DFT results

| Crystal | Symmetry | Case | Method | Remark | Result | measured |
|---|---|---|---|---|---|---|
| cubic AlCuIrTi | F-43m | - | r²SCAN+D3(BJ)-ATM | - | near-Fermi-level density of states (DOS, window half-width ≈ 0.2 eV) 0.775 states/eV per atom; mean Fermi speed 2.955 10⁵ m/s | - |
| orthorhombic Cu5P2 | Ibam | (110) surface plane, film thickness 10.2 Å | r2SCAN meta-GGA | - | calculated band gap 0.00 eV | - |
| tetragonal Ga2Pd4ScMg | P4/mmm | - | HSE12 | - | near-Fermi-level density of states (DOS, window half-width ≈ 0.4 eV) 0.331 states/eV per atom | - |
| trigonal Si3C | P-3m1 | arsenic on the silicon site (next to 1 C), As doping level: 4.17% | vdW-DF-C09 | - | near-Fermi-level density of states (DOS, window half-width ≈ 0.4 eV) 0.234 states/eV per atom | - |
| tetragonal MnK3H5 | I4/mcm | neutral vacant potassium site (10-fold site), supercell size: 36 atoms | DFT (PBEsol) | not the ground state | M_tot per cell 19 Bohr magnetons; maximum atom-resolved spin moment 3.416 Bohr magnetons | - |
| Zn2Ni2Ge | - | thin film exposing the (10-10) face, thickness ≈ 14 Å, indices referred to the ordered cell | DFT (PBEsol) | - | work function φ 4.47 eV | - |
| trigonal SnPb5S5Se | P3m1 | tellurium on the selenium site, site fraction 1/4 | rev-vdW-DF2 | doubtful: it includes the strain energy of another functional's geometry | ΔE_sub 0.56 eV | - |
| orthorhombic Sn4Cu11Ni | Pmm2 | neutral carbon interstitial, 32 atoms per supercell, pure elements as reference | DFT (PBEsol) | doubtful | formation energy E_f 2.90 eV | - |
| tetragonal SnGaAu2La | P4/nmm | (100) surface plane, film thickness 6.8 Å | optB88-vdW | - | calculated band gap 0.00 eV | - |
| beta-NaFeO2-type magnesium silicon nitride | - | yttrium on the magnesium site, site fraction 1/8 | HSE06 hybrid DFT | - | calculated max. energy gap near E_F 4.353 eV; calculated energy gap between occupied and unoccupied states 0.377 eV; M_tot per cell 1 Bohr magnetons | undoped MgSiN2 (Pna21): band gap 5.6 eV (X-ray emission and absorption) |
| rhombohedral SnAl2HgO6 | R-3 | - | DFT (PBEsol) | - | electron band mass 0.29 mₑ | - |
| orthorhombic Al5P2AsSb2 | Imm2 | - | optB86b-vdW | doubtful: it includes the strain energy of another functional's geometry | formation enthalpy -0.38 eV atom⁻¹ | - |